Within r2SCAN meta-GGA, hexagonal Ga1 Si1 Ti6 [P-6m2] is found to have an electronic DOS in a window of about ±0.4 eV centered on the Fermi energy of 0.854 states/eV per atom.